Calculated properties

compound, symmetry, case, functional, remark, result
BaGa₂Te₄, Cccm, -, r2SCAN, doubtful, hole eff. mass (directional harmonic avg.) 0.609 m_0
GeTiO3, P4mm, at 4 GPa, SCAN, -, hole eff. mass (directional harmonic avg.) 0.597 m_0
carbon diselenide, P4₂/mnm, -, HISS, doubtful, hole eff. mass (directional harmonic avg.) 0.925 m_0
ordered Hf₀.₂₅Zr₀.₂₅Ti₀.₅O₂, Cm, -, PBEsol, -, hole eff. mass (directional harmonic avg.) 1.723 m_0
Mg8TiSi3O16, Pm, -, r2SCAN, -, hole eff. mass (directional harmonic avg.) 2.126 m_0
SrSnZr2O6, R3, at 4 GPa, WC, -, hole eff. mass (directional harmonic avg.) 2.511 m_0
CsSrBiBr₆, P3̄1c, -, r2SCAN, -, hole eff. mass (directional harmonic avg.) 7.355 m_0
NaYAg2Cl6, R3, at 6 GPa, HSE06, doubtful, hole eff. mass (directional harmonic avg.) 2.393 m_0
C6H14N2, P21/c, +2.25% biaxial strain in the (001) plane, r2SCAN+D3(BJ)-ATM, -, hole eff. mass (directional harmonic avg.) 2.336 m_0
CH₃F₂NOS, P1̄, under 2 GPa, r2SCAN+D3(BJ), doubtful: two programs disagree under rVV10, hole eff. mass (directional harmonic avg.) 5.302 m_0
Ba₂AlSiP, P2₁/m, -, r2SCAN, -, hole eff. mass (directional harmonic avg.) 0.306 m_0; polycrystalline shear modulus in the Voigt-Reuss-Hill approximation 15.37 GPa; E_VRH 39.65 GPa; ν_VRH 0.290; polycrystalline longitudinal sound velocity 3.761 km s⁻¹
Cu2ZrS3, Cc, -, r2SCAN, -, hole eff. mass (directional harmonic avg.) 0.761 m_0
lanthanum lutetium oxide, Pnma, "under biaxial strain of -3.6% in the (100) plane, other dimensions fixed", r2SCAN, -, hole eff. mass (directional harmonic avg.) 1.190 m_0; strain-induced change in total energy 46.40 meV/atom; half-trace of the in-plane stress tensor (compression negative) -14.49 GPa
PbP₂O₆F₂, P3̄, -, optPBE-vdW, doubtful, hole eff. mass (directional harmonic avg.) 4.248 m_0
Na₄Y₂ScInS₈, C2/m, at the lattice parameters of Na₄Y₂ScInSe₈, r2SCAN, -, hole eff. mass (directional harmonic avg.) 0.634 m_0
Cd₅OTe₄, I4̄m2, under 1.5 GPa, r2SCAN, -, hole eff. mass (directional harmonic avg.) 0.691 m_0